Calculations on solid Ga2(C6H14NO)2(Me)4 (C6H14NO has SMILES CC(C)N([O-])C(C)C) (molecular solid, space group P$\bar{1}$, 1 formula unit in the primitive cell, assumed isostructural with the aluminum analog) with rev-vdW-DF2 yield a mean Ga–O bond distance of 2.002 Å, a mean Ga–C bond distance of 1.974 Å, a shortest H···H contact between neighboring molecules of 2.22 Å, a shortest non-bonded C...H distance between molecules of 2.91 Å and a shortest non-bonded N...H distance between molecules of 2.85 Å.